Computed values

Task: estimate the HSE06+rVV10 on r2SCAN+rVV10 geometries result for Sn single atom on defective free-standing 1H-WSe2 monolayer with a seven-atom vacancy (1 W + its 6 Se neighbours) (remark: the same calculation in r2SCAN+rVV10 missed its lab check; the empty opening is metastable).
Answer: E_ads at the most favorable site, referenced to the isolated atom, positive for binding 7.32 eV and energy at the most stable site relative to an adatom on the pristine sheet -6.33 eV

Q: What does rev-vdW-DF2 on r2SCAN+rVV10 geometries give for one Ca atom on free-standing graphene with a divacancy whose 4 rim atoms each carry one H (remark: the same calculation in r2SCAN+rVV10 missed its lab check)?
A: The E_ads at the most favorable site, referenced to the isolated atom, positive for binding is 1.31 eV, the saddle-point energy for permeation relative to the free atom is 0.73 eV, the energy at the most stable site relative to an adatom on the pristine sheet is -0.40 eV and the saddle-point energy for permeation through the sheet, relative to an adatom on the pristine sheet is 1.64 eV.